r2SCAN+rVV10 predicts that Ti (0001) (P63/mmc) on top of KGa3 (110) (I-4m2) (remark: this method failed a lab check: work of separation) has a work of separation of 2.21 J/m².

r2SCAN+rVV10 with HSE06 band edges predicts that a film of CaCd2Sb2 (0001) (P-3m1) on GaS (0001) (P63/mmc) has a valence offset (film less substrate) of 2.20 eV and a conduction offset (film less substrate) of 0.504 eV.

r2SCAN+rVV10 predicts that Li (100) (Im-3m) on top of MgCN2 (01-12) (R-3m) has a shortest distance across of 2.08 Å and an interface dipole of 0.493 eV.

HSE06+SOC predicts that the Ga0.9375In0.0625Sb/InSb0.25As0.75 heterojunction grown on InAs(001) has an electron barrier from the first layer into the second of -0.794 eV, a hole barrier from the first layer into the second of 0.340 eV, a calculated first layer's gap of 0.516 eV and a calculated second layer's gap of 0.0625 eV.

DFT (r2SCAN) gives Y6CN2 (C2/m, no. 12) a shear modulus of 36 GPa and a Young's modulus of 94 GPa.

r2SCAN+rVV10 with HSE06 band edges gives a film of AgGaSe2 (101) (I-42d) on TiO2 (110) (P42/mnm) a valence offset (film less substrate) of 2.65 eV and a conduction offset (film less substrate) of 0.660 eV.

r2SCAN+rVV10 gives Au (111) (Fm-3m) on top of TlAgTe (001) (Pnma) a shortest distance across of 2.83 Å and an interface dipole of 1.23 eV.

r2SCAN+rVV10 gives ZnGa2O4 (100) (Fd-3m) on top of ZrO2 (001) (P42/nmc) a work of separation of 2.39 J/m², a shortest distance across of 1.90 Å and an interface dipole of 0.797 eV.

HSE06+SOC predicts that In0.1875Ga0.8125As/GaAs0.9375P0.0625 on GaAs(001) has an electron barrier from the first layer into the second of 0.222 eV, a hole barrier from the first layer into the second of 0.0979 eV, a calculated first layer's gap of 1.03 eV and a calculated second layer's gap of 1.35 eV.

r2SCAN+rVV10 predicts that a graphite contact to monolayer SnS2 has a unrelaxed work of separation of 0.296 J/m², a spacing of 3.40 Å, a work function of the contact of 4.41 eV and a change of vacuum level on adding the sheet of 0.783 eV.

r2SCAN+rVV10 gives TaN (100) (Fm-3m) on top of Cu (111) (Fm-3m), lattice match 2 a work of separation of 2.27 J/m², a shortest distance across of 2.18 Å and a contact potential of -1.83 eV.

r2SCAN+rVV10 predicts that AlInP2 (112) (P-4m2) [zincblende (110)] on top of MoSe2 (0001) (P63/mmc) has a work of separation of 0.272 J/m², a shortest distance across of 3.37 Å and an interface dipole of 0.0679 eV.

r2SCAN+rVV10 predicts that MgTe (11-20) (P63mc) on top of Gd3GaO6 (110) (Cmc21) has a work of separation of 0.904 J/m², a shortest distance across of 1.95 Å and an interface dipole of 1.72 eV.

r2SCAN+rVV10 predicts that an Ir (111) contact to monolayer ZrSe2 (remark: the sheet didn't stay whole) has a unrelaxed work of separation of 1.80 J/m², a spacing of 2.38 Å, a work function of the contact of 5.57 eV and a change of vacuum level on adding the sheet of -0.593 eV.

r2SCAN+rVV10 gives Fm-3m HfO2(111) on Pbam Pb3O4(110) a work of separation of 0.646 J/m², a shortest distance across of 2.11 Å and an interface dipole of 1.20 eV.

r2SCAN+rVV10 predicts that Pm-3m YAg(110) on Fm-3m Cu(110), fit 4 has a work of separation of 2.79 J/m², a shortest distance across of 2.57 Å and a contact potential of -1.11 eV.

r2SCAN+rVV10 with HSE06 band edges gives a film of SrTiO3 (100) (Pm-3m) on WS2 (0001) (P63/mmc) a valence offset (film less substrate) of -1.45 eV and a conduction offset (film less substrate) of 0.378 eV.

r2SCAN+rVV10 predicts that Al (110) (Fm-3m) on top of Rb2O (110) (Fm-3m), lattice match 3 (remark: this method failed a lab check: work of separation) has a work of separation of 1.49 J/m².

r2SCAN+rVV10 gives B6O (01-12) (R-3m) on top of 4H SiC (11-20) a work of separation of 4.29 J/m², a shortest distance across of 1.59 Å and an interface dipole of -0.281 eV.

HSE06+SOC predicts that the Ge0.40625Si0.59375/Ge0.09375Si0.90625 heterojunction grown on Si(001) has an electron barrier from the first layer into the second of -0.113 eV, a hole barrier from the first layer into the second of 0.328 eV, a calculated first layer's gap of 0.831 eV and a calculated second layer's gap of 1.05 eV.

r2SCAN+rVV10 with HSE06 band edges gives Ga2AsP (100) (P-4m2) [zincblende (110)] with a Cu (111) (Fm-3m) overlayer, lattice match 3 (remark: this method failed a lab check: a barrier's change between two metals on one substrate) an electron barrier of 1.04 eV and a hole barrier of 0.719 eV.

HSE06 with r2SCAN's spin-orbit shift predicts that the 2D heterostructure LaOBr/GeI2 has a calculated lower sheet's gap of 2.66 eV and a calculated upper sheet's gap of 5.54 eV.

r2SCAN+rVV10 gives Fm-3m Ag(111) on P2/c GdTaO4(010) a shortest distance across of 2.44 Å and an interface dipole of 0.436 eV.

r2SCAN+rVV10 with HSE06 band edges gives a film of FeF2 (001) (P42/mnm) on Si (111) (Fd-3m) a valence offset (film less substrate) of -1.55 eV and a conduction offset (film less substrate) of 1.04 eV.